Calculated properties

We ran r²SCAN+rVV10 on La5PtSe4 [I4/mmm] and found that its per-atom electron population of the occupied Se(4p) states is 4.4 and its centroid of the occupied Se 4p PDOS (EF = 0) is -4.36 eV.